{"compound": "bare Cu(111)", "system": "bis(ethylcyclopentadienyl)ruthenium adsorbed on a full inhibitor layer of pivalic acid (bound by tBuCOOH → C5H9O2* + ½ H2; 3.4 per nm²), less one molecule per cell,, 1.48 nm² cell", "method": "transition-state theory on r²SCAN+rVV10", "remark": "not checked against measurements; the inhibitors move aside, over an unknown barrier; with estimated vibrations", "Arrhenius activation energy E_a,des for desorption of the intact molecule, T = 250 °C [eV]": 0.71, "log10(ν_des / s⁻¹) for desorption of the intact molecule at 250 °C": 18.2, "base-10 logarithm of the rate constant for desorption of the intact molecule in s⁻¹ at 150 °C": 9.8, "base-10 logarithm of the rate constant for desorption of the intact molecule in s⁻¹ at 250 °C": 11.4, "base-10 logarithm of the rate constant for desorption of the intact molecule in s⁻¹ at 350 °C": 12.5}
{"compound": "amorphous In-Ga-Zn oxide (In:Ga:Zn = 5:1:3)", "system": "O atom (of a hydroxyl; neighbours In at 2.16 Å (which has 6 O), In at 2.17 Å (6 O), In at 2.38 Å (5 O); H at 1.003 Å; 1.0 Å from the defect) at interstitial H (charge +1; as a hydroxyl; nearest metals Zn at 2.4 Å, In at 2.7 Å, In at 2.9 Å, In at 2.9 Å and In at 2.9 Å), 1 eV broadening, energy scale calibrated to ZnO's measured peak", "method": "r²SCAN with half a core hole", "remark": "not checked against measurements; a learned potential made the glass; includes a lasting rearrangement of the glass", "oxygen K-edge photoabsorption cross section at peak 1 of 3 [Mb]": 0.79, "σ_peak (O K-edge, 2nd of 3 peaks) [Mb]": 1.45, "O K-edge absorption cross section at the 3rd of 3 peaks [Mb]": 0.55}
{"compound": "single gas-phase pair of neutral Ta and Pt atoms", "system": "lowest electronic state found, relative to the separate atoms", "method": "scalar-relativistic PBE0", "remark": "not checked against measurements", "potential energy of interaction with the atoms 0.45 Å apart [eV]": 7506.8, "potential energy of interaction with the atoms 0.5 Å apart [eV]": 5280.0, "potential energy of interaction with the atoms 0.6 Å apart [eV]": 2664.7, "potential energy of interaction with the atoms 0.7 Å apart [eV]": 1452.3, "potential energy of interaction with the atoms 0.8 Å apart [eV]": 826.2, "potential energy of interaction with the atoms 0.9 Å apart [eV]": 483.1}
{"compound": "thermal atomic layer deposition of Mo on Mo(110) from MoCl5 and HCHO, with MoCl5 dosed first", "system": "doses: 10 Pa for 2 s then 100 Pa for 10 s, with 5 s purges", "method": "a mean-field microkinetic model on rev-vdW-DF2 (worse than guessing on published processes)", "remark": "this model missed its lab check; saturation is unsure, as dense layers rebuild the surface; no growth of Mo, with solid C favoured; that may be false, as this functional puts deposition too far uphill", "net number of Mo atoms deposited per unit area per cycle at 300 °C [atoms/nm²]": 0.00, "net number of Mo atoms deposited per unit area per cycle at 400 °C [atoms/nm²]": 0.00}
{"compound": "single gas-phase pair of neutral Cr and Y atoms", "system": "lowest electronic state found, spin-unrestricted", "method": "scalar-relativistic ωB97M-V", "remark": "unlike r2SCAN's", "net number of unpaired electrons at 0.3 Å": 1, "net number of unpaired electrons at 1.5 Å": 3}
{"compound": "the aqueous cleavage of the Si-O bond of Si(OSiH3)(OH)2-OSiH3 (a cluster model of SiO2) by water (helped by F⁻)", "system": "3 further explicit waters, etchant at 1 mol/L, associative path", "method": "r²SCAN-D4/SMD//B3LYP-D4", "remark": "this method missed its lab check; the change with temperature is unreliable", "lg(k/s⁻¹) per bond from Eyring theory at 80 °C and c(etchant) = 1 mol/L": 1.6}
{"compound": "the aqueous cleavage of the Ge-H bond of Ge(SiH3)2(OH)-H (a cluster model of SiGe) by water", "system": "3 further explicit waters, in pure water, direct path with no adduct", "method": "ωB97M-V/C-PCM//B3LYP-D4", "remark": "this method missed its lab check; the change with temperature is unreliable; ωB97M-V's barriers for Ge and SiGe are far above those from measured etch rates", "log10 of the Eyring rate constant per bond (s⁻¹) in pure water at 80 °C": -13.2, "log10 of the Eyring rate constant per bond (s⁻¹) in pure water at 160 °C": -9.9}
{"compound": "Si", "space_group": "Fd-3m", "system": "ordered alloy with C on 1 of 32 Si sites, neutral Si31C cell of symmetry I-43m, in tension along [111], other stresses relaxed", "method": "r2SCAN meta-GGA", "remark": "past the peak, where the crystal may have given way", "ε_trans (⊥ load, ⊥ [1-10]) at ε_axial = +13.1% [%]": -1.4}
{"compound": "(0001) surface of β-Si3N4 terminated by NH2 (6.0 nm⁻²) and NH (6.0 nm⁻²)", "system": "etch step (*N)2(*NH)SiH + HF(g) → (*N)2SiHF···*NH2 (HF adding across the Si-N back bond (to *NH)), 1.50 nm² cell", "method": "r²SCAN+rVV10", "remark": "not checked against measurements", "energy of adsorption before reaction (negative = favourable) [eV]": -0.77, "reaction energy ΔE_r (product relative to isolated reactants) [eV]": -0.02, "energy of reaction from isolated reactants to product at the most favorable site sampled [eV]": -0.09}
{"compound": "amorphous multicomponent oxide with In, Ga and Zn cations in a mole ratio of 2:1:2", "system": "O atom (bonded to 2 In and 2 Ga; 2.88 Å from the defect) at an O vacancy holding one H (charge +1; as H on metal; the missing O was bonded to 1 In, 1 Ga and 2 Zn; nearest metals Zn at 2.0 Å, Zn at 2.0 Å, Ga at 2.2 Å, In at 2.9 Å and Zn at 3.1 Å)", "method": "r2SCAN meta-GGA", "remark": "not checked against measurements; a learned potential made the glass; includes a lasting rearrangement of the glass; without the cell's charged background, about 0.2 eV higher per unit of positive charge; with the core hole its sign may differ", "initial-state O 1s core-level binding energy shift relative to the O average in the defect-free film [eV]": 0.15, "defect-induced initial-state shift in the O 1s binding energy of the same atom [eV]": 0.06}
{"compound": "Hf0.5Zr0.5O2:Gd,F (P21/c monoclinic) with 3.12% cation-site Gd and 1.56% anion-site F", "system": "stress-free, one quasi-random Zr16Hf15GdO63F cell", "method": "r²SCAN+rVV10", "monoclinic β angle [°]": 99.1, "cell volume per cation [Å3]": 34.89}
{"compound": "amorphous In-Ga-Zn oxide (In:Ga:Zn = 2:3:1)", "system": "In atom (neighbours O at 2.09, 2.11, 2.20, 2.25 and 2.32 Å; H at 2.00 Å; nearest metal In at 2.98 Å; 2.0 Å from the defect) at an O vacancy holding one H (charge 0; as H on metal; the missing O was bonded to 1 In and 2 Ga; nearest metals Ga at 1.8 Å, Ga at 1.9 Å, In at 2.2 Å, Ga at 3.5 Å and Ga at 3.8 Å)", "method": "LAK on r²SCAN geometries", "remark": "a learned potential made the glass; this form is never the stable one in HSE06", "s-projected atomic spin population (PAW sphere) [electrons]": -0.005, "atomic p spin population (PAW sphere) [electrons]": -0.003, "d spin density integrated over the atom's PAW sphere [electrons]": 0.002}
{"compound": "single sulfur solute atom on a substitutional site 4.4 Å below the (110) surface of tungsten", "method": "BEEF-vdW on rescaled rev-vdW-DF2 geometries", "remark": "the same calculation in rev-vdW-DF2 missed its lab check on pure metals", "formation energy of substitutional S on the W site relative to H2S(g) − H2(g) and W(s) [eV]": 2.52}
{"compound": "aqueous [As(H2PO4)(OH)2] complex", "system": "trigonal pyramidal, singlet, ligand bound by 1 phosphoryl O, protonated at phosphoryl O ×2; ligand, in any protonation state: phosphate", "method": "B3LYP-D4/C-PCM with 12 explicit outer waters", "average distance from arsenic to the bound phosphoryl oxygen [Å]": 1.907, "mean arsenic–oxygen distance for coordinated OH⁻ [Å]": 1.792, "number of hydrogen bonds accepted from the solute by outer-shell water molecules": 3, "count of accepted hydrogen bonds from outer-sphere water": 5}
{"compound": "AlN", "space_group": "No. 186", "system": "Cd on Al's site at the prismatic stacking fault on (11-20), with a shift of 1/2[1-101], charge -1", "method": "r2SCAN meta-GGA", "remark": "not checked against measurements", "E_seg at the site nearest the fault plane, negative for binding [eV]": -0.502}
{"compound": "methylated amorphous SiO2 (a model of SiOCH), with 2.8 Si-CH3 and 1.4 OH per nm²", "system": "tricarbonyl(2,3-dimethylbutadiene)ruthenium adsorbed on a full inhibitor layer of bis(dimethylamino)dimethylsilane (bound by SiMe2(NMe2)2 + H* → SiC4H12N* + C2H7N; 0.7 per nm²), 1.45 nm² cell", "method": "rev-vdW-DF2//r²SCAN+rVV10", "remark": "not checked against measurements; one patch of a glass that a learned potential made; the slab may have a lower form", "adsorption energy for molecular (undissociated) adsorption, negative if favorable [eV]": -0.54}
{"compound": "polar orthorhombic (Pca21) HfO2 with Mg on 3.12% of the cation sites and compensating vacancies on 1.56% of the O sites", "system": "(111) film at -3% biaxial strain, one quasi-random Hf31MgO63 cell", "method": "r²SCAN+rVV10", "ρ [g cm⁻³]": 10.644, "effective polar phonon wavenumber [cm-1]": 324}
{"compound": "reaction Pt(CH2CHCH2)2(g) + SiH4(g) → PtSi(s) + 2 CH3CHCH2(g) + H2(g)", "method": "CCSD(T) with measured sublimation enthalpies and rev-vdW-DF2's formation energy of the solid", "ΔH_298K for the reaction [eV]": -3.55}
{"compound": "Al-terminated L12 Al3Sc(100) with one adsorbed N atom per cell", "system": "134 Å² surface cell", "method": "LAK + Boltzmann transport", "remark": "the same calculation in r2SCAN missed its lab check on pure metals", "1 - p (0 for a specular surface)": 0.544, "Δρ·d per surface, thick-film limit [μΩ cm nm]": 14.63, "diffuse scattering cross section per defect [Å²]": 70.3, "excess ρ·t over the clean surface for a normalized defect density of 1 nm⁻² [μΩ cm nm]": 18.89}
{"compound": "the transition state of the gas-phase reaction HfI4 + cyclo[OSiH2OSiH2OSiH2OSiH2] → Hf(OSiH2OSiH2OSiH2OSiH2I)I3", "system": "singlet path; second reactant: a molecular model of a siloxane ring of four Si; surface modeled: silica", "method": "ωB97X-D3(BJ)", "remark": "another of the model's groups binds in the highest saddle, which may lie too low", "modulus of the imaginary frequency ω‡ [cm-1]": 118, "bond length d_Hf–O of the additional bond between the two reacting species [Å]": 2.31, "MBO of the extra Hf–O bond between the two reactants": 0.31, "sum of Hirshfeld charges on the atoms of the first reactant [e]": 0.06}
{"compound": "ZrO2", "space_group": "No. 137", "system": "germanium on the zirconium site", "method": "HSE06 hybrid DFT", "remark": "the host's gap may be too narrow", "(0/-2) defect level above the top of the valence band [eV]": 4.44, "(0/-2) defect level below the bottom of the conduction band [eV]": 1.30}
{"compound": "Si0.5Ge0.5(100)-(2×1), with one H on each dimer atom", "system": "etch step H2O2(g) → H2O (near the surface, with no covalent bond to it) + O (on the site's neighbour Si and a further Ge), with the surface's Si-Ge parted (the first reaction of H2O2 near the Si-Si back bond of (*Ge)(*GeH)(*Si)SiH), at a site with one Si that starts bonded to Si at 2.36, Si at 2.36, Si at 2.39 and Ge at 2.41 Å, 1.22 nm² cell", "method": "r²SCAN+rVV10", "remark": "one random arrangement of the alloy", "μ_⊥(TS) − μ_⊥(initial surface) per cell, positive toward the vacuum [e Å]": 0.08, "charge q on the reacting Si at the TS geometry by Hirshfeld partitioning [e]": 0.05, "change Δp in the outward component of the cell's electric dipole moment from the starting surface to the final state with products adsorbed [e Å]": -0.01}
{"compound": "VSi2", "space_group": "No. 180", "system": "free-standing 0.74 nm thick (10-10) film, 11 atomic layers, both faces Si-terminated and cut 0.64 Å above the next Si layer", "method": "r2SCAN meta-GGA", "density of states at the Fermi level [states/(eV atom)]": 0.504}
{"compound": "YCuSi", "space_group": "No. 194", "system": "r2SCAN structure", "method": "LAK", "resistivity–mean free path product for transport along a, constant-λ approximation [×10⁻¹⁶ Ω m²]": 24.4, "ρ₀λ product along c (constant mean free path approximation) [×10⁻¹⁶ Ω m²]": 43.0, "product of bulk resistivity and electron mean free path ρ_0λ (constant λ, conductivity averaged over directions) [×10⁻¹⁶ Ω m²]": 28.5}
{"compound": "otherwise clean GaN(10-10) surface", "system": "reaction OH* → O* + H* (decomposition of an adsorbed fragment; the group's H moves to a surface N atom that is three or more bonds from its site, and its O atom bonds to a surface Ga atom that is two bonds from its site) at two bonded surface atoms (Ga-OH and N-H), 1.32 nm² cell", "method": "HSE06-D3(BJ)//r²SCAN+rVV10", "remark": "not checked against measurements", "energy of reaction [eV]": 0.91, "reaction energy to the product, at the best site found [eV]": 0.43}
{"compound": "a-InZnO (In:Zn = 5:1)", "system": "O atom (of those within 4 Å) whose 1s level changes most at an O vacancy (charge +2)", "method": "HSE06 ΔSCF on r²SCAN geometries", "remark": "not checked against measurements; a learned potential made the glass; some sites aren't minima in HSE06; some sites include a lasting rearrangement of the glass", "1σ scatter in ΔE_B(O 1s) over 8 sites [eV]": 0.33}
{"compound": "amorphous multicomponent oxide with In, Ga and Zn cations in a mole ratio of 2:1:1", "system": "O atom (bonded to 2 In and 1 Ga at 1.88 to 2.20 Å), defect-free, quenched sample 1", "method": "r²SCAN with semicore states", "remark": "such values missed their lab check; a learned potential made the glass", "¹⁷O C_Q [MHz]": 5.17}
{"compound": "gaseous Rh(CO)(NH3)", "system": "name: ammine(carbonyl)rhodium", "method": "CCSD(T)//ωB97X-D3(BJ)", "remark": "not checked against measurements; a ground state's spin is unsure", "adiabatic ionization energy (AIE) [eV]": 7.00}
{"compound": "the gas-phase dissociative electron attachment e⁻ + GaH2Me → GaHMe⁻ + H", "method": "r²SCAN-D4//ωB97X-D3(BJ)", "remark": "not checked against measurements", "reaction threshold energy from thermochemistry at 0 K [eV]": 2.37}
{"compound": "gas-phase ion-pair formation e⁻ + Ni(C2Me2)(CO)2 → Ni(C2Me2)(CO)⁻ + CO⁺ + e⁻", "system": "C2Me2: 2-butyne", "method": "r²SCAN-D4//ωB97X-D3(BJ)", "remark": "not checked against measurements; the double hybrid and the other functionals disagree", "reaction threshold energy from thermochemistry at 0 K [eV]": 15.05}
{"compound": "reaction HF* → F* + H* on Mo/N-terminated β-Mo2N(001)", "method": "rev-vdW-DF2", "remark": "not checked against measurements", "reaction energy E_rxn, non-interacting separate adsorbates [eV]": -1.42}
{"compound": "periodic (110) heterostructure of rutile-structured TiO2 and HfO2", "system": "1 and 3 cation planes in turn, stress-free, space group Pm, the ideal rutile cell's axes a ≤ b, single domain at 0 K and fixed strain", "method": "r²SCAN+rVV10 with PBEsol's Born charges and ε∞", "remark": "this method missed its lab check; the cell is polar, so this may be a frozen ferroelectric's response; undoped rutile TiO2 comes out much too soft", "out-of-plane dielectric constant between fields of ±1 MV/cm": 29.4, "out-of-plane ΔP at E = 1 MV/cm [μC/cm2]": 2.52, "energy storage density at 1 MV/cm perpendicular to the layers [J/cm³]": 1.26}